- CaMg2Ru [Cmcm]: r²SCAN heat of formation 0.02 eV per atom
- tetragonal NbV4Au5 [P4/mmm]: PET-OMat-S (machine-learned potential) heat of formation 0.02 eV per atom
- Li2WF6 [P-31c]: OFR2 (remark: doubtful: it includes the strain energy of another functional's geometry) heat of formation -2.48 eV per atom
- monoclinic HfTiTe4 [C2/m]: HSE06+D3(BJ) (remark: doubtful: it includes the strain energy of another functional's geometry) heat of formation -0.87 eV per atom
- tetragonal Li2BaNb2O7 [I4/mmm]: SevenNet-0 (machine-learned potential) heat of formation -2.62 eV per atom
- orthorhombic NbPd2 [Immm]: HSE06 (remark: doubtful: it includes the strain energy of another functional's geometry) heat of formation -0.54 eV per atom
- tetragonal RhCu3Al4 [P4/mmm]: rMS-RPBEl (remark: doubtful: it includes the strain energy of another functional's geometry) heat of formation -0.46 eV per atom
- tetragonal Sr2CdPd4Sb3 [P-4m2]: r²SCAN heat of formation -0.82 eV per atom